crystal  system  method  remark  result
aluminum nitride  C–Mg complex (C(N)–Mg(Al)), charge 0, spin 1, about Cs symmetry, nucleus: Al with 3 N at 1.85 to 1.88 Å and 1 C at 2.01 Å, 2.01 Å from the atom with the most spin, mean of 2 alike  HSE06  the ground state is unsure; the isotropic part lacks core polarization  isotropic ²⁷Al hyperfine coupling a -5.24 MHz; axial ²⁷Al hyperfine coupling b (A∥ = a + 2b) 7.17 MHz
unmodified platinum (111)  ordered monolayer of C6H6O (R-OH → RO* + ½ H2, R = phenyl), grafting density 5 molecules/nm², 2 per simulation cell  rev-vdW-DF2  -  mean number of bonds to the surface 1.5 per molecule; mean bond length from the molecule's O to the surface's Pt 2.07 Å; bond length from the molecule's C to the surface's Pt 2.16 Å
amorphous indium gallium zinc oxide with an atomic ratio of In:Ga:Zn = 2:1:2  In atom (bonded to 6 O; to 5 O without the defect; 2.73 Å from the defect) at an O vacancy holding one H (charge +1; as H on metal; the missing O was bonded to 2 In and 1 Zn; nearest metals In at 2.1 Å, Zn at 2.5 Å, Zn at 2.6 Å, In at 2.7 Å and Zn at 3.2 Å)  r²SCAN  not checked against measurements; a learned potential made the glass; without the cell's charged background, about 0.2 eV higher per unit of positive charge; with the core hole its sign may differ  initial-state In 1s binding-energy shift (relative to its element's mean in the defect-free film) 0.37 eV; initial-state In 1s binding-energy shift (relative to the same atom without the defect) 0.07 eV
4H-SiC(11-20) dosed from the pristine state to 0.9 adsorbed HBr per nm²  1.07 nm^2 surface supercell  r²SCAN+rVV10  this method missed its lab check on level shifts  shift of the vacuum level from the unmodified surface (against the potential deep in the slab) 0.10 eV